compound & system & method & remark & result \\
\hline
free-standing (011) slab of polar orthorhombic (Pca21) HfO$_2$ with 8 cation layers & P along c, adsorption of 2 OH⁻ on the P+ surface and 2 H⁺ on the P− surface per 37 Å² & r2SCAN+rVV10 & not checked against measurements; it may have no barrier to the lower form; only metastable & average Bader charge per cation in cation layer 1 from the P+ surface 2.61 e; average Bader charge per cation in cation layer 2 from the P+ surface 2.65 e; average Bader charge per cation in cation layer 3 from the P+ surface 2.65 e; average Bader charge per cation in cation layer 4 from the P+ surface 2.66 e; average Bader charge per cation in cation layer 5 from the P+ surface 2.66 e; average Bader charge per cation in cation layer 6 from the P+ surface 2.66 e \\
t-Hf$_{0.5}$Zr$_{0.5}$O$_2$ (101) slab in vacuum (P42/nmc, 6 cation layers) & Miller indices referred to a 3.6 × 3.6 × 5.2 Å cell, alternating Hf and Zr planes, 2 H$_2$O adsorbed per 45 Å² cell on each surface & r2SCAN+rVV10 & not checked against measurements; sensitive to the arrangement of H & average Bader charge per cation in cation layer 1 from the higher-E$_{vac}$ surface 2.67 e; average Bader charge per cation in cation layer 2 from the higher-E$_{vac}$ surface 2.68 e; average Bader charge per cation in cation layer 3 from the higher-E$_{vac}$ surface 2.68 e; average Bader charge per cation in cation layer 4 from the higher-E$_{vac}$ surface 2.68 e; average Bader charge per cation in cation layer 5 from the higher-E$_{vac}$ surface 2.68 e; average Bader charge per cation in cation layer 6 from the higher-E$_{vac}$ surface 2.67 e \\
antipolar Pbca ZrO$_2$ (211) slab in vacuum (5 cation layers) & indexed using lattice parameters 10.1, 5.3 and 5.1 Å, applied biaxial strain of -1.5%, nothing adsorbed & r2SCAN+rVV10 & not checked against measurements & average Bader charge on the cations of cation plane 1, counting inwards from the surface (mean of the two sides) 2.65 e; average Bader charge on the cations of cation plane 2, counting inwards from the surface (mean of the two sides) 2.68 e; average Bader charge on the cations of cation plane 3, counting inwards from the surface (mean of the two sides) 2.68 e \\
freestanding (01$\bar{1}$2)-oriented α-Al$_2$O$_3$ (corundum structure, R$\bar{3}$c) film 6 cation layers thick & indices based on a 4.8 × 4.8 × 13.0 Å unit cell, bare surfaces & r2SCAN+rVV10 & not checked against measurements & average Bader charge on the cations of cation plane 1, counting inwards from the surface (mean of the two sides) 2.50 e; average Bader charge on the cations of cation plane 2, counting inwards from the surface (mean of the two sides) 2.51 e; average Bader charge on the cations of cation plane 3, counting inwards from the surface (mean of the two sides) 2.52 e \\